Calculated properties

wurtzite AlN [P63mc], As on Al's site, charge -3, spin 1/2, about C1 symmetry, nucleus: N with 4 Al at 1.86 to 1.94 Å, 3.17 Å from the atom with the most spin by DFT-HSE06 (remark: this charge is never the stable one) → isotropic hyperfine parameter A_iso of ¹⁴N 19.4 MHz, dipolar hyperfine coupling T of ¹⁴N (A∥ = A_iso + 2T) 1.89 MHz, ¹⁴N nuclear quadrupole coupling constant -0.19 MHz, asymmetry parameter η 0.37, net unpaired spin inside the atomic Voronoi polyhedron 0.048 electrons, integrated s spin density inside the atomic PAW sphere 0.006 electrons
β-silicon nitride, O–O complex (O_i–O_i), charge -1, spin 1/2, about C1 symmetry, nucleus: N with 1 N at 1.36 Å and 2 Si at 1.73 to 1.75 Å, 1.36 Å from the atom with the most spin by r2SCAN on HSE06 geometries (remark: in a test radical the isotropic part was over 25% off the all-electron value) → isotropic hyperfine parameter A_iso of ¹⁴N 0.82 MHz, dipolar hyperfine coupling T of ¹⁴N (A∥ = A_iso + 2T) 4.74 MHz
sinoite (disilicon dinitride oxide), silicon–oxygen divacancy (Va_Si–Va_O), charge 0, spin 1, about C1 symmetry, nucleus: N with 2 Si at 1.69 Å, with the most spin by r2SCAN on HSE06 geometries (remark: the ground state is unsure; in a test radical the isotropic part was over 25% off the all-electron value) → isotropic hyperfine parameter A_iso of ¹⁴N 33.1 MHz, dipolar hyperfine coupling T of ¹⁴N (A∥ = A_iso + 2T) 17.9 MHz
wurtzite GaN [P63mc], vacancy of Ga next to a vacancy of N, charge -1, spin 1/2, about C1 symmetry, nucleus: N with 4 Ga at 1.95 to 1.96 Å, 2.98 Å from the atom with the most spin by PBEsol on HSE06 geometries → isotropic hyperfine parameter A_iso of ¹⁴N 3.18 MHz, dipolar hyperfine coupling T of ¹⁴N (A∥ = A_iso + 2T) 2.17 MHz, ¹⁴N nuclear quadrupole coupling constant -0.09 MHz, net unpaired spin inside the atomic Voronoi polyhedron 0.040 electrons
h-boron nitride [P63/mmc, hexagonal], C substituting for N, at the measured lattice, charge 0, spin 1/2, about D3h symmetry, nucleus: N with 3 B at 1.44 to 1.45 Å, 2.54 Å from the atom with the most spin, mean of 6 alike by r2SCAN on HSE06 geometries (remark: in a test radical the isotropic part was over 25% off the all-electron value) → isotropic hyperfine parameter A_iso of ¹⁴N 1.36 MHz, dipolar hyperfine coupling T of ¹⁴N (A∥ = A_iso + 2T) 1.35 MHz
α-quartz silica [P3221, trigonal], N–Mg complex (N_O–Mg_Si), charge 0, spin 1/2, about C1 symmetry, nucleus: N with 1 O at 1.34 Å, 1 Si at 1.79 Å and 1 Mg at 2.10 Å, part of the defect and with the most spin by DFT-HSE06 → isotropic hyperfine parameter A_iso of ¹⁴N 33.2 MHz, dipolar hyperfine coupling T of ¹⁴N (A∥ = A_iso + 2T) 38.0 MHz, ¹⁴N nuclear quadrupole coupling constant -6.32 MHz, asymmetry parameter η 0.73, net unpaired spin inside the atomic Voronoi polyhedron 0.718 electrons, integrated s spin density inside the atomic PAW sphere 0.021 electrons